First-principles data

La2Ni7Al3 intermetallic [P2/m, monoclinic], (001)-oriented surface, spin polarisation off / r²SCAN+rVV10 / E_surf 1.57 J/m2